Calculated properties

We ran r2SCAN meta-GGA on Ru3IrTe6Se2 [R-3] and found that its E_f is -0.3 eV per atom.